Computed values

crystal; space group; case; functional; remark; result
H2O* + Cl* → HCl* + OH* on Si-terminated RhSi(011) (MnP-type, b < a < c); -; -; r2SCAN+rVV10//rev-vdW-DF2; "the same calculation in rev-vdW-DF2 missed its lab check; a lower minimum lies just before the saddle; the top lies below the separated reactants or products"; activation barrier from reactants adsorbed at infinite separation 0.45 eV
organosilicate glass (SiCOH) with 25% of the bridging O atoms replaced by CH2 (Si32C16O48H32 supercell); -; reaction Si-O + HF → Si-F + H-O of one molecule with one Si-O bond, at one 1.63 Å bond picked for a low transition state, with the attacked Si bonded to 3 O and 1 C, and the leaving O to 2 Si at an angle of 138° to the bond; rev-vdW-DF2 on r2SCAN+rVV10 geometries; "not checked against measurements; the glass is a bond-switching model"; energy of the pre-reaction complex relative to the gas-phase molecule and the bare glass -0.47 eV
bulk Co; P63/mmc; etch reaction Co(s) + 2 HCl(g) + 2 PMe3(g) → CoCl2(PMe3)2(g) + H2(g); r2SCAN+rVV10; another spin state is close in energy; overall reaction energy per atom removed -2.12 eV
hydrogenated amorphous silicon nitride (a-SiN:H, 20 at.% H, Si44N62H26 supercell); -; reaction Si-H + H2 → Si-H + H2 of one molecule with one Si-H bond, at one 1.49 Å bond picked for a low transition state, with the attacked Si bonded to 1 H and 3 N, and the leaving H to 1 Si; r2SCAN on r2SCAN+rVV10 geometries; "not checked against measurements; the glass is a bond-switching model"; energy of the pre-reaction complex relative to the gas-phase molecule and the bare glass 0.06 eV
one Mg dopant at a first-layer W lattice site of the W(100) slab; -; -; BEEF-vdW on rescaled rev-vdW-DF2 geometries; the same calculation in rev-vdW-DF2 missed its lab check on pure metals; "formation energy of substitutional Mg on the W site (referenced to the elemental solids) -1.42 eV; segregation energy E_seg with respect to the same type of site at a depth of 4.6 Å (negative if this site is favoured) -3.11 eV"
O vacancy in the near-interface region of a SiO2/Si3N4 heterostructure; -; 5.1 Å into the amorphous SiO2 from interface 1, at a site bonded to 2 Si; HSE06; "one site in one model; includes a wider rearrangement of the stack; not converged with the cell's size; this method missed its lab check"; effective correlation energy U_eff at charge state +1 -0.04 eV
elemental ruthenium; No. 194; adsorbed C* on the (0001) facet, unreconstructed, with the B step (close-packed, with a triangular microfacet), on the vicinal (01-19) surface with terraces 10.5 Å wide on average, between A and B steps in turn, one C per 8.1 Å of step, with C at the step, bonded to 1 Ru of the step's edge, 1 Ru of the terrace and 2 Ru of the step's foot; r2SCAN+rVV10 on rescaled PBEsol geometries; not checked against measurements; energy relative to the most stable terrace site 0.28 eV
one additional F atom incorporated in an amorphous Ti37Al27C36 matrix; -; in one cell, at the most stable site, with nearby atoms Ti 2.06, Ti 2.16, Ti 2.22, Ti 2.31 Å away, without zero-point energy; r²SCAN; "not checked against measurements; the glass itself settled at a site, which makes this unsure; a site's energy may be too low, if the glass itself settled; a most stable site has a host atom moved to another place, and a lower one may have been missed; a learned potential made the glass"; solution energy per atom at the most stable site relative to F2 gas -3.61 eV
reaction Al(CH3)3Cl* → Al(CH3)2Cl* + CH3* on Al-terminated γ-TiAl(110); -; -; harmonic transition-state theory on r2SCAN+rVV10//rev-vdW-DF2; "the same calculation in rev-vdW-DF2 missed its lab check on barriers; the slab's lower magnetic state isn't used"; "200 °C forward rate constant, log10(k/s⁻¹) 8.7; 300 °C forward rate constant, log10(k/s⁻¹) 9.3; 400 °C forward rate constant, log10(k/s⁻¹) 9.7; log10 of the site-normalized backward rate constant in s⁻¹ at unit coverages, 300 °C 4.3"
orthorhombic nickel monosilicide; No. 62; vacancy-assisted diffusion of substitutional Ge on Si sites, path: the lowest for long-range travel along one line; PBEsol; "a rival form or path lies close; not checked against measurements"; "lowest principal value of the migration dipole tensor, P_saddle − ⟨P_ground⟩ with the ground state averaged over its orientations (positive when it dilates the lattice) 1.4 eV; intermediate principal value of the saddle-point elastic dipole tensor relative to the orientation-averaged ground state (positive = expansive) 5.7 eV; ΔP_max, largest principal elastic dipole of the transition state after subtracting the orientation-averaged ground-state dipole (positive for dilatation of the crystal) 9.8 eV"
interstitial H in amorphous Ga-Zn oxide (Ga:Zn = 1:2); -; 156-atom sample no. 2; HSE06 (relaxed in HSE06) + transition-state theory with r2SCAN prefactors; "a learned potential made the glass; the activation energy is too high, to judge by measurements"; "activation energy for defect diffusion (charge +1, 100–400 °C) 1.47 eV; lg(D0 / cm² s⁻¹), charge state +1, Arrhenius fit over 100–400 °C -2.2"
the reaction W((CH3)3CN)2* → W((CH3)3CN)* + (CH3)3CN* on Si-terminated tetragonal WSi2(112); -; -; rev-vdW-DF2; this method puts whole depositions too far uphill; reaction energy with each species adsorbed separately -0.05 eV
gas-phase reaction SiMe3(dmae) → SiMe3 + dmae; -; dmae: 2-dimethylaminoethoxo; a collision-limit estimate on CCSD(T)//PBE0-D3(BJ); not checked against measurements; "log10 k∞ (s⁻¹), upper bound, 200 °C -34.8; log10 k∞ (s⁻¹), upper bound, 300 °C -25.2; log10 k∞ (s⁻¹), upper bound, 400 °C -18.4"
appearance of I⁺ from gaseous BFI under electron impact (co-products: BF + 2 e⁻); -; -; ωB97M-V//ωB97X-D3(BJ); not checked against measurements; thermodynamic energy threshold E_thr at 0 K 11.41 eV
gas-phase reaction GaH2I → GaH + HI; -; -; PBE0-D3(BJ); -; "transition-state imaginary wavenumber (magnitude) 398 cm^-1; internuclear distance of the partially broken Ga-H bond in the activated complex 1.680 Å; internuclear distance of the partially broken Ga-I bond in the activated complex 3.042 Å; dTS(I-H), forming bond 1.938 Å"
two-atom system of uncharged Ar and Zn in free space; -; lowest electronic state found, relative to the separate atoms; scalar-relativistic LDA; not checked against measurements; "interatomic potential at 1.1 Å 52.44 eV; interatomic potential at 1.2 Å 34.90 eV; interatomic potential at 1.3 Å 23.25 eV; interatomic potential at 1.4 Å 15.57 eV; interatomic potential at 1.5 Å 10.52 eV; interatomic potential at 1.6 Å 7.211 eV"